PBEsol run on ScNiSi in P-62m, on the lattice of ScNiAl finished: electron-phonon resistivity at 300 K = 33.0 μΩ-cm
r2SCAN run on SrLa2Se3 in P-3m1, no. 164 finished: electron-phonon resistivity at 300 K = 55.0 μΩ-cm
r2SCAN run on Hf4SnPN2 in P-6m2 finished: electron-phonon resistivity at 300 K = 21.0 μΩ-cm
PBEsol run on Ti2NiSi2 in P4/mbm, no. 127 finished: electron-phonon resistivity at 300 K = 52.6 μΩ-cm
r2SCAN run on BaCu2Ni in R3m, no. 160 finished: electron-phonon resistivity at 300 K = 12.6 μΩ-cm
PBEsol run on Ti4CuAg in P4/mmm, no. 123, using the Ti4AuAg cell parameters finished: electron-phonon resistivity at 300 K = 44.3 μΩ-cm
PBEsol run on LaSiAl in P6_3/mmc, no. 194, using the LaGaAl cell parameters finished: electron-phonon resistivity at 300 K = 36.4 μΩ-cm
r2SCAN run on TiNbAu in P4/nmm finished: electron-phonon resistivity at 300 K = 27.8 μΩ-cm
PBEsol run on Ag2Cu in I4/mmm, no. 139 finished: electron-phonon resistivity at 300 K = 2.3 μΩ-cm
PBEsol run on CaYGe2 in Amm2 finished: electron-phonon resistivity at 300 K = 39.3 μΩ-cm
PBEsol run on Sc3NiGa3Ge2 in P-62m, no. 189 finished: electron-phonon resistivity at 300 K = 37.0 μΩ-cm
r2SCAN run on Sr2LaAl9 in R-3m, no. 166 finished: electron-phonon resistivity at 300 K = 36.8 μΩ-cm
r2SCAN run on Ta3Mo5 in P4mm, no. 99 finished: electron-phonon resistivity at 300 K = 6.7 μΩ-cm
r2SCAN run on NbW3 in Immm, no. 71 finished: electron-phonon resistivity at 300 K = 4.1 μΩ-cm
PBEsol run on Sc2Pd3In2 in R-3m, no. 166 finished: electron-phonon resistivity at 300 K = 25.6 μΩ-cm
PBEsol run on MgAl4 in I4/m, no. 87 finished: electron-phonon resistivity at 300 K = 4.2 μΩ-cm
r2SCAN run on Nb3Rh in Pm-3n, no. 223 finished: electron-phonon resistivity at 300 K = 31.9 μΩ-cm
r2SCAN run on NaCl-type LaO, -3% isotropic strain within the (001) plane (remark: doubtful) finished: electron-phonon resistivity at 300 K = 26.8 μΩ-cm [measured: unstrained LaO (NaCl type, Fm-3m): resistivity 270 μΩ cm (300 K)]
r2SCAN run on Ta2HfW3 in Cmmm, no. 65 finished: electron-phonon resistivity at 300 K = 15.9 μΩ-cm
PBEsol run on Cu2Zn3 in P-3m1, no. 164 finished: electron-phonon resistivity at 300 K = 10.7 μΩ-cm [measured: Cu0.4Zn0.6 (alloy, γ, I-43m): resistivity 12 μΩ cm (298 K, approximate, read from composition curve)]
PBEsol run on WMoRuPt in Pmmm finished: electron-phonon resistivity at 300 K = 11.5 μΩ-cm
PBEsol run on LaTi2Zn4 in I4/mmm, no. 139 finished: electron-phonon resistivity at 300 K = 24.6 μΩ-cm
r2SCAN run on Ti3WAl4 in C2/m, no. 12 finished: electron-phonon resistivity at 300 K = 22.6 μΩ-cm
r2SCAN run on Ga4N3As in P3m1, no. 156, (10-10) in-plane biaxial strain of +3%, no out-of-plane cell relaxation finished: electron-phonon resistivity at 300 K = 28.3 μΩ-cm